1. BaGe7P12 [R-3], Al at the Ge position (AlGe) (6-fold site), 1 in 14: r2SCAN (remark: doubtful) substitution energy E_sub -0.75 eV
2. MgPd3In3 [R-3m], Ag substituting for In, 1 in 12: r2SCAN (remark: doubtful) substitution energy E_sub 0.47 eV
3. UB2C [R-3m], P at the C position (PC), 1 in 6: HSE06 (remark: doubtful: it includes the strain energy of another functional's geometry) substitution energy E_sub 1.48 eV
4. LaZr4Se8 [R-3m], Hf substituting for Zr (site 2 of 2), 1 in 16: HSE06 (remark: doubtful: it includes the strain energy of another functional's geometry) substitution energy E_sub -0.08 eV
5. As2Se3 [C2/m], C at the As position (CAs) (3-fold site), 1 in 12: r²SCAN+rVV10 (remark: doubtful) substitution energy E_sub 3.28 eV
6. Zr5SnSb2 [C2/c], Zn at the Sn position (ZnSn), 1 in 4: HSE06 substitution energy E_sub 0.13 eV
7. Nb8AsP7 [Amm2], C substituting for P (site 3 of 5), 1 in 14: PBEsol substitution energy E_sub 2.63 eV
8. ordered Cd0.5Hg0.5Se0.25Te0.75 [Pmm2], Au at the Hg position (AuHg), 1 in 8: r2SCAN substitution energy E_sub 0.88 eV
9. GaAl4NAs4 [Cm], Si at the As position (SiAs) (site 1 of 4), 1 in 20: HSE06 (remark: doubtful: it includes the strain energy of another functional's geometry) substitution energy E_sub 2.30 eV
10. In2NP [Cm], Se at the P position (SeP) (site 3 of 3), 1 in 9: LDA (remark: doubtful: it includes the strain energy of another functional's geometry) substitution energy E_sub -0.44 eV
11. mitrofanovite Pt3Te4, I at the Te position (ITe) (site 1 of 2), 1 in 16: PET-OMat-S (machine-learned potential) substitution energy E_sub 0.53 eV
12. UCu2Ge2 [I4/mmm], Hf at the U position (HfU), 1 in 5: r2SCAN (remark: doubtful: it includes the strain energy of another functional's geometry) substitution energy E_sub 0.76 eV
13. Zr3CuAl3Ge2 [P-62m], Si at the Ge position (SiGe), 1 in 6: LDA (remark: doubtful: it includes the strain energy of another functional's geometry) substitution energy E_sub -0.17 eV
14. TiOsRuSi [F-43m], B at the Si position (BSi), 1 in 8: HSE06 (remark: doubtful: it includes the strain energy of another functional's geometry) substitution energy E_sub 3.26 eV
15. NbPt9Zn2 [P4/mmm], Al at the Zn position (AlZn), 1 in 4: PBEsol substitution energy E_sub -1.48 eV
16. wurtzite CdS [P63mc], Te at the Cd position (TeCd), 1 in 24: LDA (remark: doubtful: it includes the strain energy of another functional's geometry) substitution energy E_sub 3.07 eV
17. SnGe4Si [P3m1], Bi at the Ge position (BiGe) (next to 1 Si and 3 Sn), 1 in 16: SCAN (remark: doubtful: it includes the strain energy of another functional's geometry) substitution energy E_sub 1.16 eV
18. ordered ScAs0.25Sb0.75 [Cmmm], Se at the Sb position (SeSb) (site 2 of 2), 1 in 12: HSE06 (remark: doubtful: it includes the strain energy of another functional's geometry) substitution energy E_sub -1.60 eV
19. ordered Ba0.5Sr0.5 [P63/mmc], La at the Ba position (LaBa), 1 in 18: r²SCAN+D3(BJ)-ATM substitution energy E_sub 0.63 eV
20. K2HfTaO6 [Fm-3m], Ca at the K position (CaK), 1 in 8: PBEsol substitution energy E_sub -4.07 eV
21. HfZr2CN2 [I4/mmm], P at the C position (PC), 1 in 5: AM05 (remark: doubtful: it includes the strain energy of another functional's geometry) substitution energy E_sub 1.25 eV
22. Ba2H2O2ClI [P3m1], S at the Cl position (SCl), 1 in 4: MACE-MPA-0+D3(BJ) (machine-learned potential) substitution energy E_sub 2.55 eV
23. SnGeSi10 [P3m1], C substituting for Si (site 9 of 10), 1 in 40: r2SCAN substitution energy E_sub 2.25 eV
24. Cu3PSe4 [Pmn21], Pt at the Cu position (PtCu) (site 2 of 2), 1 in 12: SCAN+rVV10 (remark: doubtful: it includes the strain energy of another functional's geometry) substitution energy E_sub 1.22 eV
25. SC16 GaAs [Pa-3], Te substituting for Ga, 1 in 32: rev-vdW-DF2 (remark: doubtful: it includes the strain energy of another functional's geometry) substitution energy E_sub 1.25 eV
26. CaNi4Ga8 [C2/m], Cd at the Ga position (CdGa) (site 3 of 4), 1 in 16: MACE-MPA-0 (machine-learned potential) substitution energy E_sub 0.75 eV
27. Ca3V2O8 [C2/m], Te at the Ca position (Te_{Ca}) (site 2 of 2), 1 in 12: r2SCAN substitution energy E_sub 7.86 eV
28. ordered In0.25Ga0.75P0.75Sb0.25 [Pmm2], Ge at the Sb position (GeSb), 1 in 4: r²SCAN+D3(BJ)+SOC (remark: doubtful: it includes the strain energy of another functional's geometry) substitution energy E_sub 0.11 eV
29. Nb2RhCo2 [P4/mbm], Ni substituting for Rh, 1 in 6: HSE06 substitution energy E_sub 1.11 eV
30. ZnAl5S8 [F-43m], Cl substituting for S (next to 3 Al and 1 Zn), 1 in 32: HSE06 substitution energy E_sub 0.86 eV
31. tetragonal Pb3O4, Na at the Pb position (NaPb) (6-fold site), 1 in 12: PBEsol substitution energy E_sub 2.52 eV
32. MnCo2Al [Fm-3m], Ti substituting for Mn, 1 in 8: PBEsol substitution energy E_sub -1.22 eV